First-principles data

Si replacing Ni at the coincidence interface between NiAl(110) and Ru(0001) (one solute atom per 0.93 nm², matched at 8:15 surface cells, rotated by 30°, Ru strained by -0.2% and -2.2%) was studied in DFT (PBEsol) (remark: not checked against measurements; an idealized interface, with no sites tried inside the Ru), where its segregation energy from a substitutional site in bulk NiAl (negative if bound) (most stable site) equals -1.91 eV. Within optB88-vdW//rev-vdW-DF2, the reaction AlBrI3* → AlBrI2* + I* on Al/Sc-terminated Al3Sc(111) (remark: the same calculation in rev-vdW-DF2 missed its lab check) is found to have an activation barrier from the adsorbed reactant of 0.24 eV. Within HSE06 on r2SCAN geometries, a Zn atom (bonded to 4 O at 1.94 to 2.03 Å) in amorphous In-Ga-Zn oxide (In:Ga:Zn = 3:2:1) (defect-free, quenched sample 1) (remark: such values missed their lab check; a learned potential made the glass) is found to have a quadrupole coupling C_Q of ⁶⁷Zn of 17.9 MHz. An O atom (bonded to 1 In, 1 Ga and 2 Zn; 2.93 Å from the defect) at an O vacancy holding one H (charge -1; as H on metal; the missing O was bonded to 1 In, 1 Ga and 1 Zn; nearest metals Zn at 1.5 Å, Ga at 1.6 Å, In at 2.4 Å, Ga at 3.1 Å and Zn at 3.3 Å) in non-crystalline In–Ga–Zn oxide with [In]:[Ga]:[Zn] = 1:3:2 was studied in LAK on r2SCAN geometries (remark: such values missed their lab check; a learned potential made the glass; the structure isn't a minimum in HSE06; metals trap two of the electrons, and in HSE06 such forms are almost never as stable as charge +1), where its quadrupole coupling C_Q of ¹⁷O equals -2.19 MHz. An O atom (bonded to 3 In and 1 Zn; 3.19 Å from the defect) at an O vacancy (charge +2; the missing O was bonded to 3 In and 1 Zn; nearest metals Zn at 2.1 Å, In at 2.4 Å, In at 2.6 Å, In at 2.7 Å and Zn at 2.8 Å) in amorphous In-Zn-O with In:Zn = 1:1 was studied in DFT (r2SCAN) (remark: not checked against measurements; a learned potential made the glass; without the cell's charged background, about 0.2 eV higher per unit of positive charge; with the core hole its sign may differ), where its initial-state O 1s binding-energy shift (relative to its element's mean in the defect-free film) equals 0.17 eV and its initial-state O 1s binding-energy shift (relative to the same atom without the defect) equals 0.05 eV. rutile TiO2 ((110) film at +0.5% biaxial strain, space group Imma, the ideal rutile cell's axes a ≤ b, single domain at 0 K and fixed strain) was studied in r2SCAN+rVV10 with PBEsol's Born charges and ε∞ (remark: this method missed its lab check; its symmetry isn't settled; undoped rutile TiO2 comes out much too soft), where its mean static permittivity equals 331, its static permittivity normal to the film equals 215, its static permittivity along a equals 234, its static permittivity along b equals 234 and its static permittivity along c equals 530. Within scalar-relativistic MP2, an isolated F⁰–Nb⁰ atom pair (lowest electronic state found, relative to the separate atoms) (remark: not checked against measurements) is found to have an interaction energy (1.3 Å apart) of 4.718 eV, an interaction energy (1.4 Å apart) of -0.137 eV and an interaction energy (1.5 Å apart) of -2.973 eV. Within r2SCAN+rVV10, perovskite SrTiO3 ((111) film clamped to the lattice of SrNbO3, space group Cc, pseudocubic axes a ≤ b ≤ c) (remark: not checked against measurements; omits the quantum motion that keeps real SrTiO3 non-polar) is found to have a mean polar displacement of Ti along a of 0.119 Å, a mean polar displacement of Ti along b of 0.094 Å and a mean polar displacement of Ti along c of 0.094 Å. Within DFT-LDA, Al-doped rutile TiO2 with 2 Al replacing Ti and 1 O vacancy per 8 formula units (lowest arrangement found, (101) film at -1% biaxial strain, space group P1, the ideal rutile cell's axes) (remark: the same calculation in PBEsol on the r2SCAN+rVV10 structure missed its lab check) is found to have an optical permittivity along a of 5.70, an optical permittivity along b of 5.68 and an optical permittivity along c of 6.56. Within r2SCAN+rVV10, a WS2-on-WS2-on-MoS2 trilayer whose layers occupy AbA, BaB and AbA sites (sites lettered from the bottom, anions in capitals, strained to a common lattice) (remark: not checked against measurements) is found to have a share of the conduction band minimum on layer 2 from the bottom of 0.00 % and a share of the conduction band minimum on layer 3 from the bottom of 0.00 %. Within DD-r2SCAN, a nitrogen-on-oxygen substitution (N_O) in ferroelectric orthorhombic hafnium oxide (in its lowest form at each charge) (remark: not checked against measurements) is found to have a lowest principal value of the elastic dipole (positive if it expands the crystal) (charge -1, Fermi level at the valence band top) of 1.1 eV, a middle principal value of the elastic dipole (positive if it expands the crystal) (charge -1, Fermi level at the valence band top) of 5.7 eV and a highest principal value of the elastic dipole (positive if it expands the crystal) (charge -1, Fermi level at the valence band top) of 6.2 eV. Within TASK, oxygen vacancy (V_O) close to the interface between amorphous Al2O3 and amorphous InGa3Zn2O8 (3.9 Å into the amorphous InGa3Zn2O8 from interface 2, at a site bonded to 2 Ga + 1 Zn) (remark: one site in one model; a metastable level in HSE06; the glass itself may hold the carrier; a lower structure may be missing; the same calculation in HSE06 missed its lab check) is found to have a transition level above valence band of amorphous InGa3Zn2O8 (+2/+1) of 2.32 eV. the reaction H2O* → OH* + H* on Ru(0001) precovered with 1.3 PhEt per nm² (1.59 nm² cell, PhEt: ethylbenzene) was studied in optB88-vdW//rev-vdW-DF2 (remark: not checked against measurements), where its reaction energy (each species adsorbed separately) equals -0.47 eV. An O atom (bonded to 1 In, 1 Ga and 1 Zn; 2.47 Å from the defect) at an O vacancy holding one H (charge -1; as H on metal; the missing O was bonded to 2 Ga and 1 Zn; nearest metals Ga at 1.7 Å, Ga at 1.9 Å, Zn at 2.4 Å, Ga at 2.6 Å and Ga at 3.7 Å) in amorphous In-Ga-Zn oxide (In:Ga:Zn = 2:1:1) was studied in DFT (r2SCAN) (remark: not checked against measurements; a learned potential made the glass; the structure isn't a minimum in HSE06; metals trap two of the electrons, and in HSE06 such forms are almost never as stable as charge +1; without the cell's charged background, about 0.2 eV higher per unit of positive charge; with the core hole its sign may differ), where its initial-state O 1s binding-energy shift (relative to its element's mean in the defect-free film) equals -0.07 eV and its initial-state O 1s binding-energy shift (relative to the same atom without the defect) equals -0.04 eV. Within LAK ΔSCF on r2SCAN geometries, an O atom (neighbours Ga at 1.85 Å (which has 4 O), Ga at 1.99 Å (5 O), In at 2.24 Å (6 O), In at 2.47 Å (6 O); 2.54 Å from the defect) at an O vacancy (charge +2; the missing O was bonded to 1 In and 2 Ga; nearest metals Ga at 2.1 Å, In at 2.4 Å, Ga at 2.5 Å, Ga at 3.2 Å and Ga at 3.4 Å) in non-crystalline In–Ga–Zn oxide with [In]:[Ga]:[Zn] = 1:2:1 (remark: not checked against measurements; a learned potential made the glass; without the cell's charged background, about 0.2 eV higher per unit of positive charge) is found to have a core-level O 1s binding-energy shift (relative to its element's mean in the defect-free film) of 0.61 eV. perovskite SrHfO3 with 2 Sr replaced by Ca in a supercell of 8 formula units (one quasi-random cell, stress-free, space group P21/m) was studied in HSE06 on r2SCAN+rVV10 geometries (remark: not checked against measurements), where its theoretical band gap equals 5.9 eV. the reaction AlCl3(CO)(g) + e⁻ → AlCl2(CO)⁺(g) + Cl(g) + 2e⁻ was studied in r2SCAN-D4//ωB97X-D3(BJ) (remark: not checked against measurements), where its thermochemical threshold energy at 0 K equals 12.13 eV. Within RPBE on r2SCAN+rVV10 geometries, a metal-ferroelectric-metal stack of (001)-oriented P4mm BaTiO3 and Ag(001) electrodes at zero bias (16 cation planes thick, ending in TiO2 below and BaO above, fcc Ag strained to fit the film, abrupt single-domain model, polarized toward the top interface) (remark: not checked against measurements; carriers spilled into the film in r2SCAN+rVV10, so barriers and fields reflect a pinned band edge, not the interface) is found to have an out-of-plane electric field in the film (negative if it opposes the polarization) of 0.0 MV/cm. Within rev-vdW-DF2, the elementary step SiCl2SiCl3* → SiCl3* + SiCl2* over the Si termination of C49-TiSi2(021) indexed with a < c < b (remark: not checked against measurements) is found to have a reaction energy (each species adsorbed separately) of -0.61 eV. Si at the Σ11 (113)[1-10] STGB in fcc Rh (1.19 solute atoms per nm²) was studied in DFT (PBEsol) (remark: the same calculation in r2SCAN missed its lab check), where its segregation energy from its most stable site in bulk Rh (negative if bound) (most stable site) equals -0.31 eV. An O atom (neighbours Zn at 1.83 Å (which has 3 O), In at 2.09 Å (5 O), In at 2.11 Å (6 O); 2.98 Å from the defect) at an O vacancy (charge +2; the missing O was bonded to 2 In and 2 Zn; nearest metals Zn at 1.9 Å, In at 2.2 Å, In at 2.3 Å, Zn at 2.5 Å and In at 3.6 Å) in non-crystalline In–Ga–Zn oxide with [In]:[Ga]:[Zn] = 3:1:2 (1 eV broadening, energy scale calibrated to ZnO's measured peak) was studied in r2SCAN with a full core hole (remark: such values missed their lab check; a learned potential made the glass), where its peak energy of the O K-edge absorption (5th of 5 peaks) equals 546.4 eV. Within r2SCAN on r2SCAN+rVV10 geometries, an O atom (in C4H12NO3Si; bonded to 2 O) of the adsorbed product of the step O-SiMe2(NMe2)* + O3 → O-SiMe2(NMeCH2-OOOH)* (earlier: SiMe2(NMe2)2 binds at O-H and loses NMe2 as HNMe2) on α-cristobalite SiO2(101) with 4.9 single silanols per nm² (coverage 0.61 per nm²) (remark: the product may have lower forms; less sure, as electrons probably drifted into a level that the hole pulls down) is found to have a Bader charge of O (with the core hole, counting its charge) of 0.02 e and an adsorbate's gain of Bader electrons with the core hole (which overstates the charge transfer) of 0.14. Within HSE06-D3//r2SCAN+rVV10, H2O2 on clean Si(100)-p(2×2) with buckled dimers (coverage 0.85 per nm², intact) (remark: the same calculation in r2SCAN+rVV10 missed its lab check; at best metastable, as a reacted form is lower in r2SCAN+rVV10) is found to have an adsorption energy (negative if bound) of -0.95 eV. A Ga atom (bonded to 4 O; 3.59 Å from the defect) at an O vacancy holding two H (charge 0; as two H on metals; the missing O was bonded to 2 In, 1 Ga and 1 Zn; nearest metals In at 2.0 Å, Ga at 2.3 Å, In at 2.5 Å, Zn at 2.5 Å and Zn at 3.4 Å) in underdense amorphous InGaZnO4 of density 4.75 g/cm³ was studied in DFT (r2SCAN) (remark: not checked against measurements; a learned potential made the glass; with the core hole its sign may differ), where its initial-state Ga 1s binding-energy shift (relative to its element's mean in the defect-free film) equals 0.20 eV and its initial-state Ga 1s binding-energy shift (relative to the same atom without the defect) equals 0.18 eV. Within r2SCAN+rVV10 on rescaled PBEsol geometries, the (11-24) facet of cobalt [P6_3/mmc, #194] (unreconstructed, vicinal to (0001)) (remark: not checked against measurements) is found to have a work function of 4.4 eV. When Co (phase not stated) is measured, the work function is 5 eV (clean surface in vacuum). A Zn atom (bonded to 4 O; 3.40 Å from the defect) at interstitial H (charge -1; as H on metal; nearest metals Ga at 1.6 Å, Ga at 2.4 Å, Zn at 2.4 Å, Zn at 2.9 Å and In at 3.2 Å) in amorphous In-Ga-Zn oxide (In:Ga:Zn = 5:1:6) was studied in DFT (r2SCAN) (remark: such values missed their lab check; a learned potential made the glass; usually not the lowest form at this charge), where its quadrupole coupling C_Q of ⁶⁷Zn equals 12.3 MHz and its field-gradient asymmetry η equals 0.21. Within RPBE, HBr on Mo(110) bearing a (2×1) half layer of O at threefold sites (coverage 0.89 per nm², reacted: split into Br (on Mo) and H (on Mo), 1 Br-H bond opened) (remark: not checked against measurements) is found to have a reactive adsorption energy from the gas (negative if exothermic) of -1.37 eV. wurtzite Al0.75Sc0.25N with hafnium substituted on 6.25% of cation sites and a compensating cation-vacancy concentration of 2.08% of cation sites (stress-free, one quasi-random Al32Sc12Hf3N48 cell) was studied in r2SCAN+rVV10, where its volume per cation site equals 22.85 Å³, its c/a ratio equals 1.505 and its mean internal parameter u equals 0.4040. an adlayer of SiH3 on Si-terminated ZrSi2(021) (axes c < a < b) (0.92 nm² cell) was studied in RPBE//rev-vdW-DF2 (remark: not checked against measurements), where its mean formation energy per adsorbate (1.1 per nm², against SiH4(g) and H2(g)) equals -0.65 eV, its mean formation energy per adsorbate (2.2 per nm², against SiH4(g) and H2(g)) equals -0.57 eV, its mean formation energy per adsorbate (3.3 per nm², against SiH4(g) and H2(g)) equals -0.39 eV, its mean formation energy per adsorbate (4.4 per nm², against SiH4(g) and H2(g)) equals -0.29 eV, its mean formation energy per adsorbate (5.5 per nm², against SiH4(g) and H2(g)) equals -0.20 eV and its mean formation energy per adsorbate (6.6 per nm², against SiH4(g) and H2(g)) equals -0.09 eV. Within LAK on r2SCAN geometries, InGaZnO4 (R3m) with H on 1.56% of the O sites (7.7×10²⁰ cm⁻³) (crystal with Ga and Zn in separate layers, periodic array of neutral dopants, site beside 1 Ga and 3 Zn, at the undoped r2SCAN lattice, no spin-orbit coupling) (remark: not checked against measurements) is found to have a Fermi level above the conduction band edge (undoped host with as many electrons in rigid bands) of 0.971 eV and a density of states at the Fermi level (undoped host with as many electrons in rigid bands) of 1.5e+21 per eV per cm³. Within r2SCAN+rVV10//rev-vdW-DF2, SiIOH(a) → SiOH(a) + I(a) on the (110) face of CsCl-prototype RuSi terminated by both Ru and Si (remark: the same calculation in rev-vdW-DF2 missed its lab check) is found to have an activation barrier from the adsorbed reactant of 0.07 eV. the gas-phase reaction NbBr3 → NbBr2 + Br was studied in a collision-limit estimate on ωB97M(2)//PBE0-D3(BJ) (remark: not checked against measurements), where its log10 of an upper bound on the high-pressure rate constant in s⁻¹ (200 °C) equals -22.9, its log10 of an upper bound on the high-pressure rate constant in s⁻¹ (300 °C) equals -16.1 and its log10 of an upper bound on the high-pressure rate constant in s⁻¹ (400 °C) equals -11.3.